Q: What does r²SCAN+rVV10 give for UHTeI in R3m?
A: The mean U Bader volume is 20.1 Å³, the mean H Bader volume is 6.8 Å³, the mean Te Bader volume is 38.8 Å³ and the mean I Bader volume is 38.4 Å³.

Q: What does r2SCAN give for CdPdPt2O6 in Cmmm?
A: The band-gap shift per unit pressure is 15.2 meV/GPa, the calculated volume deformation potential of the band gap aV is -3.23 eV, the calculated logarithmic volume derivative of the minimum direct bandgap is -3.29 eV and the K is 213 GPa.

Task: estimate the HSE06 result for Sr2MnAmO6 in Fm-3m.
Answer: largest sphere-integrated Am moment magnitude 4.45 μ_B and largest sphere-integrated Mn moment magnitude 2.67 μ_B

Task: estimate the r2SCAN result for gold-197 Mössbauer spectra of Mg2AgAu in Fm-3m.
Answer: Mössbauer quadrupole splitting of gold 0.00 mm/s

Task: estimate the r²SCAN+rVV10 result for BaLaAuSe2S in Cmcm.
Answer: ratio of bulk modulus to shear modulus 1.86, longitudinal sound velocity 3.66 km/s, S-wave velocity VS 2.05 km/s, mean acoustic wave velocity 2.28 km/s, Debye temp. 226 K and amorphous limit of the lattice thermal conductivity 0.48 W/m-K

Q: What does r²SCAN+rVV10 give for Y4PtPTe2 in P2/m?
A: The intensity reflection coefficient at 450 nm is 34 %, the intensity reflection coefficient at 550 nm is 28 %, the intensity reflection coefficient at 633 nm is 22 % and the intensity reflection coefficient at 650 nm is 21 %.

Task: estimate the r2SCAN result for Li2ZrSe3 in C2/m.
Answer: elastic stiffness C11 91.4 GPa, elastic stiffness C12 25.0 GPa, elastic stiffness C13 18.8 GPa, elastic stiffness C22 92.7 GPa, elastic stiffness C23 18.7 GPa and elastic stiffness C33 75.7 GPa

Q: What does r2SCAN give for CaAgBiF6 in P42nm?
A: The mean Ag Bader volume is 21.1 Å³, the mean Ca Bader volume is 12.1 Å³, the mean Bi Bader volume is 18.1 Å³ and the mean F Bader volume is 17.4 Å³.

Q: What does r²SCAN+U give for MgInNpCl6 in P-31c?
A: The Np local moment is 3.71 μ_B.

Q: What does r2SCAN give for Rb2PtH6 in Fm-3m?
A: The ⟨q_Bader⟩(Rb) is 0.84 e, the ⟨q_Bader⟩(Pt) is 0.10 e and the ⟨q_Bader⟩(H) is -0.30 e.

Task: estimate the r²SCAN+rVV10 result for BaYAgSe3 in Cmcm.
Answer: a-axis electron effective mass 0.40 m_0, effective electron mass in the b direction 0.99 m_0 and electron m* (∥ c) 1.1 m_0

Task: estimate the r²SCAN+rVV10 result for Si(SO4)2 in C2/m.
Answer: mean Si Bader volume 2.6 Å³, mean S Bader volume 3.7 Å³ and mean O Bader volume 14.9 Å³